Calculations on monoclinic Sr2BiOsO6 (No. 12) with r²SCAN yield a formation enthalpy of -2.03 eV per atom.